Computed values

compound	case	method	remark	result
otherwise clean (10-10)-oriented GaN surface	reaction SiH3* → SiH2* + H* (decomposition of an adsorbed fragment; the group's H moves to a surface Ga atom that is three or more bonds from its site, and its Si atom bonds to a surface N atom that is two bonds from its site) at two bonded surface atoms (Ga-H and N-SiH3), surface cell area 1.32 nm²	r2SCAN+rVV10	-	net charge of the reacting N atom from Bader analysis of the transition state -1.67 e; net charge of the reacting Ga atom from Bader analysis of the transition state 1.57 e; net charge of the reacting Si atom from Bader analysis of the transition state 2.81 e; net charge of the reacting H atom from Bader analysis of the transition state -0.56 e
clean (11-20)-oriented InN surface	reaction Al(CH3)3(g) → Al(CH3)2* + CH3* (dissociative adsorption; Al(CH3)2 goes to the N atom and CH3 to the In atom) at two bonded surface atoms (bare In and bare N), surface cell area 1.40 nm²	r2SCAN+rVV10	the saddle covers only part of the step; the saddle may be that of another motion	net charge of the reacting N atom from Bader analysis of the transition state -1.75 e; net charge of the reacting In atom from Bader analysis of the transition state 1.51 e; net charge of the reacting Al atom from Bader analysis of the transition state 2.42 e; net charge of the reacting C atom from Bader analysis of the transition state -0.73 e
aminated monoclinic HfO2(001), with 3.8 bridging NH2 and 3.8 bridging OH per nm²	reaction N-H* + ZnEt2 → N-ZnEt* + C2H6 (first ligand exchange), 1.06 nm² surface cell	r2SCAN+rVV10	charges from the smooth valence density	atoms-in-molecules (Bader) charge on the reacting nitrogen in the activated complex -1.47 e; atoms-in-molecules (Bader) charge on the reacting hydrogen in the activated complex 0.30 e; atoms-in-molecules (Bader) charge on the reacting zinc in the activated complex 0.94 e; atoms-in-molecules (Bader) charge on the reacting carbon in the activated complex -0.26 e